Computed values

Compound, Symmetry, Case, Theory, Remark, Result
Ni(CH₂CHCH₂)(ad) → Ni(CH₂CHCH)(ad) + H(ad) on Al/Ni-terminated NiAl(110) precovered with Al(CH₃) at 6.4 × 10¹⁴ cm⁻², -, periodic surface cell of 0.94 square nanometres, harmonic transition-state theory on rev-vdW-DF2, "this method missed its lab check on clean surfaces' barriers; the layer rearranges into a higher form than its reference, and a lower one may exist; an adsorbed state may be short-lived", "log10 of the reverse rate constant in s⁻¹ at 300 °C, per site at unit coverages 10.2"
amorphous In-Ga-Zn-O (In:Ga:Zn = 1:1:2), -, "Zn atom (bonded to 4 O; 3.43 Å from the defect) at an O vacancy (charge 0; the missing O was bonded to 2 In and 2 Zn; nearest metals Zn at 1.6 Å, In at 1.9 Å, In at 2.4 Å, Zn at 2.6 Å and Ga at 3.3 Å)", HSE06 on r2SCAN geometries, such values missed their lab check; a learned potential made the glass, ⁶⁷Zn NMR quadrupolar coupling parameter C_Q -24.9 MHz
monoclinic zirconia, -, "Nb–Mg complex (NbZr–MgZr), lowest formation energy configuration for each q", r2SCAN, the pair may not be bound; not checked against measurements, "relaxation volume in charge state -3 with the Fermi level at the valence band maximum 5.0 Å³; trace of the relaxation volume tensor for q = -3, EF at the CBM 4.7 Å³"
alpha-quartz SiO2, P3221, "Al on Si's site next to Sn on Si's site, charge +1, spin 1, about C1 symmetry, nucleus: O with 1 Si at 1.61 Å and 1 Al at 1.67 Å, 2.83 Å from the atom with the most spin", r2SCAN on HSE06 geometries, "HSE06, which gave the structure, may spread the hole too far", ¹⁷O quadrupole coupling constant -2.52 MHz; Voronoi spin population of the atom 0.144 electrons
IGZO, "P2/m, No. 10", "In-site W (WIn), Ga and Zn ordered in rows, charge +1, spin 1, on the In site with 6 O at a mean 2.19 Å, about C2h symmetry, nucleus: O with 1 Ga at 1.95 Å and 3 In at 2.20 to 2.24 Å, 3.99 Å from the atom with the most spin, mean of 2 alike", PBEsol on HSE06 geometries, sensitive to the k-mesh, isotropic part of the ¹⁷O hyperfine tensor -9.09 MHz; electron–nuclear dipolar coupling constant T for ¹⁷O (A∥ = A_iso + 2T) 0.57 MHz; ¹⁷O quadrupole coupling constant -1.65 MHz; Voronoi spin population of the atom 0.016 electrons
aluminum nitride, -, "Hf–Hf complex (HfAl–HfAl), charge +1, spin 1/2, about Cs symmetry, nucleus: N with 2 Al at 1.85 to 1.87 Å and 2 Hf at 2.05 Å, 2.05 Å from the atom with the most spin", r2SCAN on HSE06 geometries, in a test radical the isotropic part was over 25% off the all-electron value, ¹⁴N isotropic hyperfine coupling constant 3.43 MHz; ¹⁴N anisotropic hyperfine constant b (A∥ = a + 2b) 2.56 MHz
monoclinic HfO2, P21/c, "In on Hf's site next to N on O's site, charge -1, spin 1/2, on the O site with 3 Hf at a mean 2.08 Å, about C1 symmetry, nucleus: O with 3 Hf at 2.04 to 2.15 Å, 2.77 Å from the atom with the most spin", r2SCAN on HSE06 geometries, this charge is never the stable one, ¹⁷O quadrupole coupling constant 0.84 MHz; Voronoi spin population of the atom 0.038 electrons
"MoSe₂ (2H polytype, P63/mmc) containing 3.2×10²⁰ S atoms per cm³ on 1% of its Se lattice sites", -, "layered bulk, neutral dopants in a periodic supercell, undoped r2SCAN+rVV10 lattice parameters, without SOC", TASK on r2SCAN+rVV10 geometries, not checked against measurements, host-band free-carrier count per dopant 0.00
silicon carbide, "P6₃mc, No. 186", "Si on C's site at the C core of the basal 30° Shockley partial, 4H polytype, Burgers vector 1/3⟨1-100⟩, line along ⟨11-20⟩, glide plane (0001), core structure: glide set, with its core atoms paired along the line, one defect per 12.3 Å of line", r2SCAN, -, "nearest-neighbor distance of Si at the dislocation core, charge state 0 1.93 angstrom; net atomic charge of Si at the dislocation core from Löwdin population analysis, charge state 0 0.20 e; distance of the lowest-energy site from the dislocation core centre, charge state 0 0.5 angstrom; excess Voronoi volume of its most stable site in the clean dislocation core, for charge state 0 -4.3 %"
F-decorated V_O near the interface of amorphous Al₂O₃ on SnO(001), -, at a depth of 2.7 Å in the SnO from interface 1, HISS, one site in one model; includes a wider rearrangement of the stack; a lower state of another sort isn't counted; not checked against measurements, "reaction energy ΔE of passivation by atom exchange with F₂ molecules, for a Fermi level in the middle of the SnO band gap (ΔE < 0 if exothermic) -2.58 eV; passivation energy ΔE_pass with HF as precursor and 1/2 H₂ as by-product (negative = exothermic), EF at midgap of SnO 0.46 eV"
the reaction Ta(CH3)(NH3)Cl2* → Ta(CH3)Cl2* + NH3* on N-terminated ε-TaN(10-11), -, -, r2SCAN+rVV10//rev-vdW-DF2, this method puts whole depositions too far uphill, "reaction energy E_rxn, non-interacting separate adsorbates -0.61 eV"
silicon, -, "C–Zn complex (Cᵢ–Zn_Si), μ_tot(q = 0) = 0 μB, μ_tot(q = -1) = 1 μB, q = 0 in a metastable atomic configuration", HISS + one-dimensional multiphonon theory with HSE06 coupling, "the same atoms are lower as another defect; other routes probably dominate; such values missed their lab check badly, and real capture can be far faster", "direct multiphonon-emission cross section for valence-band hole capture at room temperature, q = -1 1.2e-23 cm²"
the gas-phase protolysis SiBr4 + H2O2 → SiBr3OOH + HBr, -, -, transition-state theory with Eckart tunneling on r2SCAN-D4//ωB97X-D3(BJ), the same calculation in ωB97M-V missed its lab check on rates, decadic logarithm of the reaction rate constant in cm³ per molecule per second at 100 °C in the high-pressure limit -24.6; decadic logarithm of the reaction rate constant in cm³ per molecule per second at 200 °C in the high-pressure limit -22.4; decadic logarithm of the reaction rate constant in cm³ per molecule per second at 300 °C in the high-pressure limit -20.8; decadic logarithm of the reaction rate constant in cm³ per molecule per second at 400 °C in the high-pressure limit -19.7
amorphous In-Zn-O with In:Zn = 2:1, -, "In atom (bonded to 6 O; 3.05 Å from the defect) at interstitial H (charge -1; as H on metal; nearest metals In at 2.0 Å, In at 2.1 Å, In at 2.8 Å, In at 3.0 Å and Zn at 3.0 Å)", HSE06 on r2SCAN geometries, "such values missed their lab check, which had only other elements; a learned potential made the glass; usually not the lowest form at this charge; includes a lasting rearrangement of the glass", QCC C_Q for In-115 106 MHz
Ti replacing Co at the coincident-site interface formed by Si-terminated CoSi₂(111) and N-terminated WC-type TaN(0001), -, "1 solute per 0.86 nm², 7:12 surface unit cell match, twist angle 10.9°, TaN strain -2.2% and -2.2%", RPBE, "not checked against measurements; an idealized interface, with no sites tried inside the TaN; a lower structure may exist; the clean interface may be only metastable", "segregation energy from its most stable form, off the lattice sites beside an empty Co site, in bulk CoSi2 (negative if bound) (most stable site) -2.58 eV"
one adsorbed Cu atom at a step along the close-packed direction of Cu(100) with an alternating Cu–Ru edge, -, -, transition-state theory on RPBE with PBEsol's prefactor, the same calculation in r2SCAN+rVV10 missed its lab check on barriers; the added element's arrangement is assumed, per-path rate constant for hopping along the foot of the step at 25 °C 7.2e+07 s⁻¹; per-path rate constant for hopping along the foot of the step at 100 °C 6.4e+08 s⁻¹; per-path rate constant for hopping along the foot of the step at 250 °C 7.6e+09 s⁻¹; per-path rate constant for hopping along the foot of the step at 400 °C 3e+10 s⁻¹
As dangling bond with two Ga and one Al back bonds near the interface between Al₂O₃ and As-terminated GaAs(001), -, "1.0 Å into the GaAs from interface 2, the lower As-terminated (001) face of GaAs against Al2O3, total charge +1, reaction: among the atoms of As-H, a step that breaks As-H and forms As-H and As-As", HISS, one path at one site in one model; a more direct path may be much lower; not checked against measurements, transition-state energy relative to the neutral passivated site and a hole at the GaAs valence-band maximum 0.97 eV
silicon nitride, "P31c, No. 159", "α-Si₃N₄-type, uniaxial tension along [101̄0], other stresses relaxed", r2SCAN, -, dilatation at 1% applied strain in tension 0.5 %; dilatation at 2.5% applied strain in tension 1.3 %; dilatation at 5% applied strain in tension 2.7 %; dilatation at 7.5% applied strain in tension 4.2 %; dilatation at 10% applied strain in tension 5.7 %; dilatation at 12.5% applied strain in tension 7.3 %
cluster of 4 Pd atoms on Rh(111), -, without surface reaction, PBEsol, "the same calculation in r2SCAN+rVV10 missed its lab check; a larger cell may hold a lower, longer shape", energy of the heaped or upright form relative to the flat-lying form 1.33 eV
antiparallel bilayer HfS₂ sliding from AbC AcB to AbC BaC stacking, -, "in-plane lattice strained -4% along both axes, site letters run upward, cations lowercase and anions uppercase", optB86b-vdW, not checked against measurements, peak shear stress between the layers 259 MPa
diamond-structure Si (Fd-3m) in which Ti replaces 1.56% of the atoms (N_Ti = 7.7×10²⁰ cm⁻³), -, "periodically repeated neutral dopants, lattice constants fixed at the undoped r2SCAN values, no SOC", r2SCAN, not checked against measurements, host-band free-carrier count per dopant 0.00
cubic diamond (carbon), -, "Sn–vacancy pair (VC–SnC), charge -1, spin 1/2, about C2h symmetry, nucleus: C with 3 C at 1.51 to 1.52 Å and 1 Sn at 2.09 Å, with the most spin, mean of 4 alike", r2SCAN on HSE06 geometries, in a test radical the isotropic part was over 25% off the all-electron value, "isotropic ¹³C hyperfine coupling constant 71.2 MHz; dipolar part of the ¹³C hyperfine interaction, (A∥ − A_iso)/2 22.5 MHz"
adsorbate-free GaN(101̄0), -, "ordered monolayer of the phosphonic acid C8H19O3P (R-PO(OH)2 → RPO3H* + H*, R = octyl, H* on a surface anion)", r2SCAN+rVV10 on rev-vdW-DF2 geometries, "this kind of calculation missed its lab check; at one density or more, protons moved, so the layer isn't quite the equation's product", "grafting density giving the lowest per-molecule energy (of 2.43, 3.04 and 4.06) 3.04 molecules/nm²"
amorphous In-Ga oxide (In:Ga = 1:5), -, "O atom (bonded to 2 In and 1 Ga; 2.96 Å from the defect) at an O vacancy holding one H (charge -1; as H on metal; the missing O was bonded to 1 In and 2 Ga; nearest metals Ga at 1.3 Å, Ga at 2.0 Å, In at 2.2 Å, Ga at 3.5 Å and Ga at 3.6 Å)", LAK on r2SCAN geometries, "such values missed their lab check; a learned potential made the glass; metals trap two of the electrons, and in HSE06 such forms are almost never as stable as charge +1", C_Q (e²qQ/h) of ¹⁷O 5.16 MHz